[r²SCAN+rVV10] Hg8Zn3CoTe12 [P1, no. 1]: net magnetic moment μ = 0.0 μB/atom
[r²SCAN] Fe8Ni [C2/m, no. 12]: net magnetic moment μ = 2.5 μB/atom
[r²SCAN+rVV10] LaAlGe2O7 [P2_1/c, no. 14]: net magnetic moment μ = 0.0 μB/atom
[r²SCAN+rVV10] RbInBi [P4/nmm, no. 129]: net magnetic moment μ = 0.0 μB/atom